Computed values

KAu3Hf2O6 (C2/m) | DFT (r2SCAN) | ΔH<sub>f</sub> -2.09 eV per atom